At the r2SCAN+rVV10 level, a polar o-phase (Pca21) Hf0.5Zr0.5O2 (001) layer between two grounded Ni (001) contacts (4 cation layers, ordered cation arrangement, fcc nickel pseudomorphic to the film, single ferroelectric domain, abrupt junctions, P relative to centrosymmetric cubic fluorite) (remark: not checked against measurements; rough, as the film has no bulk-like middle) shows an out-of-plane polarization ratio P_mid-film/P_bulk of 119 %. At the optB86b-vdW on r2SCAN geometries level, vacancy-mediated migration of sodium in Nb (space group Im-3m) (Nb-site substitutional–vacancy pair, vacancy also on the Nb site) (remark: not checked against measurements) shows an activation energy for migration in three dimensions of 0.72 eV, a highest transition-state energy among the impurity hops, referenced to the ground-state impurity–vacancy complex of 0.10 eV and a solute–vacancy binding enthalpy at 0 K (positive when the pair is bound) of 0.55 eV. According to rev-vdW-DF2, the band of the Si-O stretch of OH bonded to Si (3 modes per cell) at the reacting site before the step O-H* + HfCl4 → O-HfCl3* + HCl on Si(100)-(2×1) surface made up of H–Si–Si–OH dimers with all OH groups on one side of the row (A_cell = 1.2 nm²) has a harmonic vibrational frequency (intensity-weighted average) of 788 1/cm. At the PBEsol on rescaled r2SCAN geometries level, an unsupported (110) film with a thickness of 0.48 nm, made of ZrSi2 (space group Cmcm) (8-layer slab, Si-terminated on both sides, outermost Si–Si interlayer spacing 0.37 Å before relaxation, transport along [1-10] at 300 K) (remark: not checked against measurements; partly reconstructed from the ideal cut) shows a ballistic conductance per unit width G/W of 1.76 G₀/nm, a ballistic conductance per unit cross-sectional area of 0.288 ×10¹⁵ S/m², a ballistic G/A as a fraction of the bulk value of 1.19 and a conductivity relative to bulk at the same constant relaxation time of 1.15. At the GGA-PBEsol level, a periodically ordered alloy containing 1 Mg_Ge per 16 Ge lattice sites in Ge (space group Fd-3m) (Ge15Mg (F-43m), uncharged cell, stretched in the [111] direction with all other strains free to relax) shows a Cauchy stress at 15% tensile strain of 10.1 GPa, a Cauchy stress at 16.2% tensile strain of 10.4 GPa, a Cauchy stress at 17.5% tensile strain of 10.4 GPa, a Cauchy stress at 20% tensile strain of 10.4 GPa, a Cauchy stress at 22.5% tensile strain of 10.2 GPa and a Cauchy stress at 25% tensile strain of 9.09 GPa. At the PBE0-D3(BJ)//ωB97X-D3(BJ) level, the gas-phase abstraction Ru(C6H6)(chd) + Br → Ru(cyclo[CH2CHCHCHCHCH])(C6H6) + HBr (chd: 1,3-cyclohexadiene) (remark: the same calculation in ωB97M-V missed its lab check on activation energies; the saddle lies below the separated products) shows an enthalpy of the doublet transition state relative to the separated reactants at 298 K of -49.5 kJ/mol. At the optB88-vdW//rev-vdW-DF2 level, H2O adsorbed on Mo(321) precovered with 6.3 Br per nm² (1.11 nm² cell) (remark: the same calculation in rev-vdW-DF2 missed its lab check on clean surfaces) shows an adsorption energy, with more negative values meaning stronger binding of -0.61 eV and a change in adsorbate binding energy from the clean surface (positive = weakened, negative = strengthened) of 0.24 eV. According to r2SCAN-D4//ωB97X-D3(BJ), the gas-phase silylation Ir(hfac)(CO)2 + SiH4 → Ir(SiH3)(CO)2 + Hhfac (Hhfac: hexafluoroacetylacetone (enol), hfac: hexafluoroacetylacetonate) (remark: not checked against measurements) has a heat of reaction ΔH at 298 K of 137.7 kJ/mol. According to rev-vdW-DF2, CH2CN adsorbed on Ni/Si-terminated NiSi(111) precovered with 2.6 Ni per nm² (1.16 nm² cell) has a net QTAIM charge on the adsorbate of -2.11 e, an adsorption-induced work function change of -0.20 eV and a highest harmonic wavenumber of the adsorbate of 3108 1/cm. According to HSE06, Mo_i in ordered Mg0.5Zn0.5Se (space group P-4m2) (ordered phase of the alloy) (remark: a lower state may be missing; this method missed its lab check on levels) has a zero-phonon line (ZPL) for hole capture at q = +1 of 1.61 eV, a reorganisation energy λ for hole capture by a centre of charge +1 of 0.30 eV, an average phonon energy for hole capture in charge state +1 of 29 meV, a lower bound to the Huang-Rhys S factor for hole capture at a centre in charge state +1 of 10.2, a classical barrier ΔEb for non-radiative hole capture in the +1 charge state of 1.43 eV and a vertical emission energy for radiative hole capture by the +1 state of 1.31 eV. At the r²SCAN level, ZrN (space group Fm-3m) (in uniaxial strain normal to (100), lateral lattice held) shows a small-strain longitudinal modulus of 541 GPa. According to HSE06, an O vacancy near the interface of SiO2 on Ge(001) (1.7 Å into the amorphous SiO2 from interface 2, at a site bonded to 2 Si) (remark: one site in one model) has a spin-only total magnetic moment of the supercell, charge state 0 of 0.00 Bohr magnetons and a minimum Si–Si distance across the vacancy (q = 0) of 2.42 angstrom. According to r2SCAN ΔSCF on r2SCAN+rVV10 geometries, an I atom (in I3Ti; bonded to Ti, and to Ir of the surface; one of 2 alike) of reacted TiI4 (split into I3Ti (on Ir and O) and I (on Ir)) on Ir(111)-(2×2)-O (θ = 1/4, fcc sites) (areal coverage of 0.98 per square nanometer) (remark: its lab check passed, but had no case like this; other products may be lower) has an I 3d5/2 core-level binding energy (CLBE, Fermi-level reference, aligned to one measured peak) of 618.89 eV. At the r²SCAN level, one oxygen atom introduced into the amorphous Ni50Zr50 structure (lowest-energy site, averaged over cells) (remark: a most stable site has a host atom moved to another place, and a lower one may have been missed; a learned potential made the glass) shows a distance from O to the nearest host atom of 2.20 angstrom and a CN of O of 5.3. According to transition-state theory with Eckart tunneling on ωB97M-V//ωB97X-D3(BJ), the gas-phase protolysis HfCl4 + CH3CH(CH3)OH → Hf(CH3CH(CH3)O)Cl3 + HCl (remark: this method missed its lab check on rates) has a log₁₀ of the second-order rate constant (cm³ molecule⁻¹ s⁻¹) in the infinite-pressure limit at 100 °C of -13.7, a log₁₀ of the second-order rate constant (cm³ molecule⁻¹ s⁻¹) in the infinite-pressure limit at 200 °C of -13.9, a log₁₀ of the second-order rate constant (cm³ molecule⁻¹ s⁻¹) in the infinite-pressure limit at 300 °C of -14.0 and a log₁₀ of the second-order rate constant (cm³ molecule⁻¹ s⁻¹) in the infinite-pressure limit at 400 °C of -14.1. At the HSE06 on r2SCAN geometries level, an H atom (neighbours Ga at 1.63 Å (which has 3 O), Zn at 1.84 Å (3 O); nearest O at 2.80 and 2.82 Å) at an O vacancy holding two H (charge 0; as two H on metals; the missing O was bonded to 1 In, 1 Ga and 2 Zn; nearest metals Ga at 1.8 Å, Zn at 2.1 Å, In at 2.4 Å, Zn at 2.6 Å and Ga at 3.3 Å) in amorphous phase of In-Ga-Zn-O with 1:1:4 cation stoichiometry (remark: such values missed their lab check, which had only other elements; a learned potential made the glass) shows a quadrupolar coupling C_Q(²H) of 0.064 MHz and a quadrupolar asymmetry parameter ηQ of 0.40. At the BEEF-vdW on rescaled rev-vdW-DF2 geometries level, Rh in place of one Si atom 3.0 Å below the Co/Si-terminated CoSi(100) surface (remark: the same calculation in rev-vdW-DF2 missed its lab check on pure metals; the clean slab may be magnetic) shows a reaction energy ΔE for host + Rh(s) → Rh-substituted host + Si(s) of 2.12 eV. At the TASK level, interstitial O near the interface of amorphous ZrO2 on amorphous Al2O3 (2.7 Å into the amorphous Al2O3 from interface 1, bonded to 1 Al + 1 O at charge +2, bonded to 2 Al + 1 Zr at charge -2) (remark: one site in one model; the same calculation in HSE06 missed its lab check) shows a +2/0 trap level above the valence band edge of amorphous ZrO2 of 0.44 eV. According to PW6B95-D3(BJ)//ωB97X-D3(BJ), the reactant complex of the gas-phase reaction Mo(MeCp)(CO)(NO) + SiH(OSiH3)3 → MoH(Si(OSiH3)3)(MeCp)(CO)(NO) (singlet; second reactant: a molecular model of a hydride; surface modeled: silica) (remark: not checked against measurements) has an enthalpy at 298 K with respect to the infinitely separated reactants of -159.0 kJ/mol. According to r2SCAN on r2SCAN+rVV10 geometries, the reaction Hf-O + CH3OH → Hf-OCH3 + H-O of one molecule with one Hf-O bond in amorphous-phase HfSiO4 (single site chosen for low TS energy, bond length: 1.98 Å, attacked Hf coordination: 6 O, leaving O coordination: 1 Si + 1 Hf, bond angle at that O: 142°) (remark: barely checked against measurements; a learned potential made the glass; other bonds change too; probably about 0.2 eV too low, to judge by coupled cluster on molecules; the search is unsure in glasses with a metal; the attacked bond doesn't fully break; a higher saddle may lie on the way) has a barrier height ΔE‡ relative to the infinitely separated molecule and glass of -0.14 eV and a reaction barrier measured from the molecule's most stable state beside the bond of 0.37 eV. At the r2SCAN-D4/SMD//B3LYP-D4 with no outer waters level, the electrode reaction [WO2F2(OH)2]²⁻ + H⁺ + e⁻ = [WOF2(OH)3]²⁻ (aq) (remark: the same calculation in ωB97M-V/SMD missed its lab check; the method's mean absolute error on like measurements is 0.26 V) shows an E⁰ vs. standard hydrogen electrode of -0.91 V. According to ωB97M-V with measured sublimation enthalpies and rev-vdW-DF2's formation energy of the solid, the reaction Co(CH2CHCH2)(CO)3(g) + 2 SiH2I2(g) → CoSi2(s) + 3/2 C2H2(g) + 3 CO(g) + 3 H2(g) + 2 I2(g) (remark: this method missed its lab check) has a ΔH_rxn(298 K) of 4.31 eV. According to PBEsol on r2SCAN+rVV10 geometries, a free-standing (001) film of 6 cation layers cut from monoclinic (P21/c) Hf0.5Zr0.5O2 (Hf and Zr in alternate planes, 2×1 cell, bare, doped with 2 N for O and 1 O vacancy per 53 Å² cell, dopants in the outermost cation layer at the face with the lower vacuum level before doping) (remark: the same calculation in r2SCAN+rVV10 missed its lab check; the doped film is only metastable with the dopants in the middle) has a dopant segregation energy with respect to the film centre (negative if favourable) of -0.647 eV per N. According to RPBE, a single Cr adatom at a B step (with a triangular microfacet) of Al(111) (remark: the same calculation in r2SCAN+rVV10 missed its lab check on barriers; the adatom is metastable, as it's lower once it enters or rearranges the surface; it may sink or react before it hops) has an Ed on the upper terrace (hop mechanism) of 0.029 eV, an energy barrier for hops parallel to the step, at its lower edge of 0.405 eV, a step-descent barrier by hopping, from the upper step edge of 0.312 eV, an ES barrier for descent by hopping, E_saddle(step) − E_saddle(terrace) of 0.243 eV, an energy barrier for an adatom at the upper step edge to descend by exchange with a step-edge atom of 0.004 eV and an Ehrlich–Schwoebel barrier for exchange (step-descent saddle energy minus terrace saddle energy) of -0.065 eV.